DFT results

crystal & system & theory & entropy difference ΔS vs. free reactants (298 K, 1 bar) [J/(mol K)] & Hirshfeld fragment charge (first reactant) [e] & net spin population on the first reactant fragment \\
\hline
reactant complex of the gas-phase oxidative addition TaHCp2 + Si2H6 → TaH(SiH3)2Cp2 & triplet & ωB97X-D3(BJ) & -144.4 & 0.07 & 1.92 \\